Computed values

Within PBE0-D3(BJ)//ωB97X-D3(BJ), the gas-phase dissociative ionization e⁻ + Ti(C5Me5) → Ti⁺ + C5Me5 + 2 e⁻ (remark: not checked against measurements; a ground state's spin is unsure) is found to have a 0 K thermochemical threshold energy of 9.97 eV.
Within PBEsol on r²SCAN geometries, an added Ru atom in a-W39Si23N38 (relaxed from the largest voids, mean over sites) (remark: not checked against measurements; a learned potential made the glass; the glass settled further at some sites) is found to have a formation energy with μ_Ru = E(bulk Ru) of 0.08 eV.
Within transition-state theory on r²SCAN-D4//PBE0-D3(BJ), the gas-phase reaction Ti(NEt2)4 + HF → TiF(NEt2)3 + HNEt2 (remark: not checked against measurements; the reactants first form a complex; the barrier from the reactants' complex may be much higher) is found to have a log10(k′/s⁻¹), with k′ the pseudo-first-order rate constant at 100 Pa co-reactant and 300 °C of 6.3 and a log10(k′/s⁻¹), with k′ the pseudo-first-order rate constant at 100 Pa co-reactant and 400 °C of 5.6.
Within r²SCAN+rVV10//rev-vdW-DF2, the reaction CO2* → CO* + O* on Al/Ni-terminated NiAl(110) precovered with 8.5 CO per nm² (0.94 nm² cell) (remark: not checked against measurements; the surface itself rearranges) is found to have an energy change of the surface reaction, each species adsorbed on its own of -0.44 eV.